Calculated properties

AlC2Hf4S [P-6m2] was studied in PBEsol with spin–orbit coupling, where its temperature coefficient of resistance (TCR) at room temperature equals 0.40 % per K, its resistivity ρ at T = 77 K equals 2.6 micro-ohm cm, its 300 K resistivity of a 8 nm line along the most conductive of the three axes equals 34 micro-ohm cm, its current-weighted electron mean free path at room temperature equals 13 nm, its Drude lifetime τD at room temperature equals 23 fs and its κe (Wiedemann–Franz, 300 K) equals 35 W/m·K.
omega-Al7Cu2Fe was studied in GGA-PBEsol, where its temperature coefficient of resistance (TCR) at room temperature equals 0.39 % per K, its resistivity ρ at T = 77 K equals 4.1 micro-ohm cm, its 300 K resistivity of a 8 nm line along the most conductive of the three axes equals 61 micro-ohm cm, its current-weighted electron mean free path at room temperature equals 8.2 nm, its Drude lifetime τD at room temperature equals 14 fs and its κe (Wiedemann–Franz, 300 K) equals 21 W/m·K.